Calculated properties

rhombohedral PbHgTe₂ (R3̄m, #166) (P = 1 GPa) was studied in DFT-r2SCAN, where its change in volume equals -2.059 %. zinc-blende SiGe (F-43m) (+1.6% biaxial strain in the (110) plane) was studied in DFT-PBE, where its lowest optical phonon at the zone centre (negative if imaginary) equals 382.9 cm⁻¹. trigonal In₈WSSe₆ (P3m1, #156) (P = 1.5 GPa) was studied in r2SCAN+rVV10, where its volume equals 26.9 Å³/atom. Within DFT (LDA), monoclinic GeSi₂O₆ (C2, #5) is found to have a volume of 12.1 Å³/atom.